DFT results

With r2SCANh, we obtain for LuO8RbW2 [#49] a magnetic moment of 0.00 μB/atom.